the reaction Ru(chd)(CO)3* → Ru(cyclo[CH2CHCHCHCHCH])(CO)3* + H* on Al-terminated RuAl(100) precovered with 16.1 H per nm², 1.61 nm² cell, chd: 1,3-cyclohexadiene by rev-vdW-DF2 (remark: this method missed its lab check on clean surfaces' barriers) -> Ea from the adsorbed reactant 1.21 eV
T-phase (P42/nmc) ZrO2 (101) film with 6 layers of metal ions and vacuum on both sides, indexed on a 3.6 × 3.6 × 5.2 Å cell, bare, doped with 1 N for O and 1 F for O per 45 Å² cell, dopants in the outermost cation layer by r2SCAN+rVV10 (remark: not checked against measurements) -> mean bond-vector displacement upon doping in cation plane 1 from the face nearest the dopants 0.20 Å, mean bond-vector displacement upon doping in cation plane 2 from the face nearest the dopants 0.07 Å, mean bond-vector displacement upon doping in cation plane 3 from the face nearest the dopants 0.02 Å, mean bond-vector displacement upon doping in cation plane 4 from the face nearest the dopants 0.01 Å, mean bond-vector displacement upon doping in cation plane 5 from the face nearest the dopants 0.00 Å, mean bond-vector displacement upon doping in cation plane 6 from the face nearest the dopants 0.01 Å
ScAl in Pm-3m, freestanding NW (wire axis ∥ [111], D = 0.77 nm), 14 atoms/cell, cell formula Al7Sc7, 300 K, I ∥ wire axis by r²SCAN (remark: not checked against measurements; partly reconstructed from the ideal cut; magnetic here, unlike the bulk, perhaps spuriously; very sensitive to the Fermi level) -> G_ball (ΔEF = -0.2 eV) 2.57 G₀, G_ball (ΔEF = -0.1 eV) 2.05 G₀, G_ball (ΔEF = +0.1 eV) 1.47 G₀, G_ball (ΔEF = +0.2 eV) 1.53 G₀
clean Pt(111), Si atom (in SiH; bonded to H, and to 3 Pt of the surface) of reacted SiH2I2 (split into SiH (on Pt), H (on Pt) and 2 × I (on Pt)), 0.94 nm⁻² coverage by r2SCAN ΔSCF on r2SCAN+rVV10 geometries (remark: not checked against measurements; other products may be lower) -> Si 2p3/2 CLS (reference: Si bonded to 2 H and 2 I in SiH2I2 gas, adsorbate-free surface WF added) -2.63 eV, Si 2p3/2 initial-state CLS (vs. Si bonded to 2 H and 2 I in gas-phase SiH2I2, adsorbate-free surface work function added) 0.28 eV, final-state (screening) part of the Si 2p3/2 shift (relative to Si bonded to 2 H and 2 I in gaseous SiH2I2, after adding the adsorbate-free surface's work function) -2.91 eV
amorphous HfO2 with 6.7 OH per nm², Cl atom (bonded to Al; accepting an H bond from O) of intact adsorbed AlMeCl2, coverage 0.84 per nm² by PBEsol ΔSCF on r2SCAN+rVV10 geometries (remark: its lab check passed, but had no case like this; one small patch, and a learned potential made the glass; partly dissociated, with a bond stretched by over 18%) -> Cl 2p3/2 BE (vs. E_vac of the adsorbate-free surface, one-point calibration to experiment) 203.06 eV
an O vacancy near the interface of orthorhombic Hf0.5Zr0.5O2(100) on amorphous Al2O3, 0.1 Å into the amorphous Al2O3 from interface 2, at a site bonded to 2 Al + 1 Hf + 1 Zr by r²SCAN (remark: one site in one model; a lower structure may be missing; the same calculation in HSE06 missed its lab check) -> U_eff (q = +1) -0.20 eV
non-crystalline Y2O3, reaction Y-O + NH3 → Y-NH2 + H-O of one molecule with one Y-O bond, reaction at one typical 2.44 Å bond, where the attacked Y has 6 O ligands and the departing O binds 4 Y at 100°, 106° and 142° to that bond by PBE0-D3(BJ) on r2SCAN+rVV10 geometries (remark: not checked against measurements; a learned potential made the glass; other bonds change too; the search is unsure in glasses with a metal; counted from a lower form of the glass) -> energy of the molecular precursor state relative to the gas-phase molecule plus the empty glass -0.13 eV
N on O's site near the interface of SiO2 on Si(001), 0.3 Å deep on the Si side of interface 2, 2 Si bonds at the site by HSE (remark: one site in one model; this method missed its lab check) -> Et − Ev (0/-1), Si 0.34 eV, CTL (0/-1) depth below the Si CBM 0.79 eV, thermodynamic transition level ε(0/-1) relative to the valence band maximum of amorphous SiO2 4.20 eV, CTL (0/-1) depth below the a-SiO2 CBM 3.27 eV
gaseous InMe(O2CH), name: (formato)(methyl)indium by binary-encounter-Bethe (BEB) theory on G0W0 levels//ωB97X-D3(BJ) (remark: not checked against measurements) -> electron energy at the ionization cross section maximum 83 eV
amorphous phase of In-Ga-Zn-O with 1:3:6 cation stoichiometry, O atom (bonded to 4 Zn at 1.95 to 2.06 Å), defect-free quenched configuration #6 by r²SCAN (remark: such values missed their lab check; a learned potential made the glass) -> ¹⁷O quadrupolar coupling constant C_Q 2.56 MHz, EFG asymmetry parameter η 0.73
bare Ge(100), with buckled dimers (p(2×2)), C atom (bonded to H, 2 C and Ru; one of 9 alike) of intact adsorbed RuCp2, coverage 0.78 per nm² by r2SCAN on r2SCAN+rVV10 geometries (remark: partly dissociated, with a bond stretched by over 18%) -> Q_Bader of C (ground state) -0.20 e, Bader charge of C with the core hole (hole charge included) -1.22 e, core-hole-induced increase in the adsorbate's Bader electron count (overestimates CT) 0.28, range of initial-state C 1s core-level shifts among like atoms (max − min) 0.46 eV
La_Si near the a-La2O3/a-SiO2 interface, at a depth of 3.0 Å in amorphous SiO2 from interface 1, 4-fold coordinated by O by HISS (remark: one site in one model; shallow levels aren't counted; includes a wider rearrangement of the stack) -> most stable charge state over the full EF range of the a-La2O3 bandgap -1 e
SnO2(110) (rutile, fluorinated, F coverage 9.3 nm⁻²), reaction SnI* + 3 F* → Sn vacancy + SnF3I(g) at a top Sn atom (originally bonded to 5 O and 1 F), surface unit cell of 1.29 nm² by HSE06-D3(BJ)//r2SCAN+rVV10 (remark: not checked against measurements; sensitive to the slab's thickness) -> desorption energy of the volatile etch product 5.59 eV
(101) face of alpha-cristobalite SiO2 carrying 4.9 hydroxyls per square nanometre as single silanols, C atom (in C8H8O2Ru; bonded to H, 2 C and Ru; one of 4 alike) of the adsorbed product of the step Ru(chd)(CO)3 → Ru(chd)(CO)2* + CO (chd = 1,3-cyclohexadiene), 0.61 nm⁻² coverage by HSE06 ΔSCF on r2SCAN+rVV10 geometries (remark: not checked against measurements; the product may have lower forms) -> core-level C 1s binding-energy shift (relative to C bonded to H, 2 C and Ru in gaseous Ru(chd)(CO)3, C-C 1.43 to 1.51 Å, C-Ru 2.22 Å) -0.35 eV
c(4×4)β reconstruction of clean AlAs(001), reaction H2(g) → H* + H* (dissociative adsorption) at the two atoms of one dimer (bare As and bare As), for the centre dimer of a block in a cell of 1.28 nm² by HSE06-D3(BJ)//r2SCAN+rVV10 (remark: r2SCAN+rVV10 missed its lab check on barriers; other bonds change too) -> reverse activation energy 1.00 eV
polar Pca2_1 Hf0.5Zr0.5O2(001) slab between the O faces of two RuO2(100) electrodes shorted together, 8 cation planes thick, ordered alloy, rutile RuO2 strained to fit the film, abrupt single-domain model, polarization counted from cubic fluorite, polarized from bottom to top, with one O moved from the film's outermost layer into the electrode at the top interface, one per 79 Å², neutral cell, planes counted from the interface that the polarization points away from by r2SCAN+rVV10 (remark: not checked against measurements; the film became distorted at an interface) -> out-of-plane polar cation–anion displacement δz in cation plane 2 0.05 Å, out-of-plane polar cation–anion displacement δz in cation plane 4 0.15 Å, out-of-plane polar cation–anion displacement δz in cation plane 5 0.16 Å, out-of-plane polar cation–anion displacement δz in cation plane 6 0.15 Å, out-of-plane polar cation–anion displacement δz in cation plane 7 0.15 Å
gaseous cyclohexene, C atom (bonded to H and 2 C; one of 2 alike), isolated gas-phase molecule by all-electron r2SCAN ΔSCF on r2SCAN+rVV10 geometries -> XPS chemical shift of C 1s vs. C bonded to 4 H in CH4(g) -0.86 eV
MoP(PF3)4 adsorbate on the mixed molybdenum/nitrogen termination of beta-Mo2N(001) by r2SCAN+rVV10//rev-vdW-DF2 (remark: the same calculation in rev-vdW-DF2 missed its lab check; a pose with a barely broken bond is lower; some starts fell apart, so it may be short-lived) -> formation energy (reference phases: Mo(s), HF(g), PH3(g), H2(g)) -12.89 eV
amorphous oxide of In and Ga in the atomic ratio 1:2, O atom (bonded to 2 In and 1 Ga at 1.87 to 2.15 Å), defect-free quenched configuration #6 by r²SCAN (remark: such values missed their lab check; a learned potential made the glass) -> ¹⁷O quadrupolar coupling constant C_Q 4.07 MHz, EFG asymmetry parameter η 0.34
amorphous oxide of Ga and Zn in the atomic ratio 1:1, O atom (bonded to 2 Ga and 1 Zn; 3.15 Å from the defect) at an O vacancy (charge +2; the missing O was bonded to 3 Ga; nearest metals Ga at 1.8 Å, Ga at 1.8 Å, Ga at 2.3 Å, Zn at 3.3 Å and Zn at 3.4 Å) by r²SCAN (remark: not checked against measurements; a learned potential made the glass; includes a lasting rearrangement of the glass; without the cell's charged background, about 0.2 eV higher per unit of positive charge; with the core hole its sign may differ) -> O 1s binding energy shift without final-state effects, relative to the O average in the defect-free film 0.09 eV, ΔEB(O 1s, initial state) with respect to the same site in the defect-free cell 0.31 eV
non-crystalline TiO2, reaction Ti-O + HCl → Ti-Cl + H-O of one molecule with one Ti-O bond, lowest value found among bonds of this type by r2SCAN on r2SCAN+rVV10 geometries (remark: barely checked against measurements; a learned potential made the glass; probably about 0.2 eV too low, to judge by coupled cluster on molecules; the search is unsure in glasses with a metal; the molecule may have easier ways to react; the attacked bond doesn't fully break) -> energy of the transition state with respect to the separated reactants (free molecule and glass) 0.69 eV
amorphous phase of In-Ga-Zn-O with 3:1:1 cation stoichiometry, O atom (bonded to 2 In and 1 Ga; 3.80 Å from the defect) at an O vacancy with one H 3.9 Å away (charge -1; as H on metal; the missing O was bonded to 2 In and 1 Zn; the metals nearest to the vacant site are Ga at 1.1 Å, Zn at 1.8 Å, Zn at 2.0 Å, In at 3.3 Å and Zn at 3.4 Å) by r²SCAN (remark: not checked against measurements; a learned potential made the glass; it may ionize in a larger cell; metals trap two of the electrons, and in HSE06 such forms are almost never as stable as charge +1; without the cell's charged background, about 0.2 eV higher per unit of positive charge; with the core hole its sign may differ) -> O 1s binding energy shift without final-state effects, relative to the O average in the defect-free film -0.71 eV, ΔEB(O 1s, initial state) with respect to the same site in the defect-free cell -0.16 eV
clean (0001) surface of β-Si3N4, C atom (bonded to H and 2 O, and to N of the surface) of intact adsorbed HCOOH, 0.67 nm⁻² coverage by r2SCAN on r2SCAN+rVV10 geometries (remark: the surface is metastable, as it has a lower form; at best metastable, as a reacted form is lower) -> Q_Bader of C (ground state) 1.56 e, Bader charge of C with the core hole (hole charge included) 0.35 e, core-hole-induced increase in the adsorbate's Bader electron count (overestimates CT) 0.66
OOH adsorbed on Ir(111) precovered with 2.5 Me-amd per nm², 1.61 nm² cell, Me-amd: N,N'-dimethylacetamidinate by rev-vdW-DF2 (remark: an adsorbed state may be short-lived) -> net adsorbate charge (Bader partitioning of the electron density) -0.53 e, adsorption-induced work function change 0.17 eV, wavenumber of the stiffest harmonic adsorbate mode 3073 cm^-1
Mo atom inserted into amorphous As2Se3, q = +3, midgap Fermi level, mean over the most stable site in each supercell by PBEsol on r2SCAN geometries (remark: not checked against measurements; a learned potential made the glass; the guest binds to a flaw of the glass in some cells) -> solution energy referenced to bulk Mo 1.05 eV, solution energy (atomic Mo reference) -6.07 eV
AlHF2 adsorbed on the Al-terminated Ni2Al3(10-11) surface by r2SCAN+rVV10//rev-vdW-DF2 (remark: the same calculation in rev-vdW-DF2 missed its lab check on binding energies) -> ΔG_ads (harmonic approximation, 200 °C, 10 Pa) -1.29 eV, ΔG_ads (harmonic approximation, 300 °C, 10 Pa) -1.02 eV, ΔG_ads (harmonic approximation, 400 °C, 10 Pa) -0.76 eV
formation of CHOH* and O* from HCOOH* on the Rh(111) slab with Cp preadsorbed at a surface density of 1.9 nm⁻², 1.57 nm² surface supercell by harmonic transition-state theory on RPBE//rev-vdW-DF2 (remark: an adsorbed state may be short-lived) -> log10 of the forward rate constant in s⁻¹ at 200 °C -0.5, log10 of the forward rate constant in s⁻¹ at 300 °C 1.7, log10 of the forward rate constant in s⁻¹ at 400 °C 3.3
AlH(N(CH3)2) adsorbed on Al-terminated D023-ZrAl3(110) by rev-vdW-DF2 -> shortest Al–Zr bond length between adsorbate and surface 2.81 Å, shortest bond between an Al atom of the adsorbate and an Al atom of the surface 2.85 Å, shortest N–Al bond length between adsorbate and surface 2.00 Å, length of the Al–N bond in the adsorbed state 1.99 Å, length of the C–N bond in the adsorbed state 1.48 Å, length of the Al–H bond in the adsorbed state 1.61 Å
gaseous Ni(MeCp)2, name: bis(methylcyclopentadienyl)nickel by binary-encounter-Bethe (BEB) theory on G0W0 levels//ωB97X-D3(BJ) (remark: not checked against measurements) -> peak total electron-impact ionisation cross-section 33.9 Å², electron energy at the ionization cross section maximum 76 eV
amorphous phase of In-Ga-Zn-O with 1:2:1 cation stoichiometry, O atom (bonded to 2 Ga and 1 Zn; to 3 Ga without the defect; 3.90 Å from the defect) at an O vacancy with one H 2.4 Å away (charge -1; as H on metal; the missing O was bonded to 3 Ga; the metals nearest to the vacant site are Ga at 1.4 Å, Zn at 2.0 Å, Ga at 2.3 Å, Zn at 3.0 Å and Ga at 3.2 Å) by HSE06 on r2SCAN geometries (remark: such values missed their lab check; a learned potential made the glass; metals trap two of the electrons, and in HSE06 such forms are almost never as stable as charge +1) -> ¹⁷O quadrupolar coupling constant C_Q 4.58 MHz
bare AlN(10-10), C atom (in CH3; bonded to 3 H, and to Al of the surface) of reacted SiMe3(NHSiMe3) (split into C5H16NSi2 (on Al and N) and CH3 (on Al)), coverage 0.59 per nm² by PBEsol ΔSCF on r2SCAN+rVV10 geometries (remark: not checked against measurements; other products may be lower) -> core-level C 1s binding-energy shift (relative to C bonded to 3 H and Si in gaseous SiMe3(NHSiMe3)) -1.65 eV
6-cation-layer rutile (P42/mnm) GeO2(110) slab in vacuum, bare 2×1 supercell of 36 Å² with 1 Hf substituting for Ge, dopants at mid-film by one-shot HSE06 on r2SCAN+rVV10 orbitals and geometries (remark: not checked against measurements; the k-mesh can miss a band edge) -> ionisation energy on the higher-vacuum-level side 9.07 eV, ionization energy (IE) on the side with the lower vacuum energy 9.04 eV, electron affinity (E_vac − EC), higher-E_vac face 5.70 eV, electron affinity Eea of the termination with the lower vacuum energy 5.67 eV, computed band gap (counting any surface states) 3.37 eV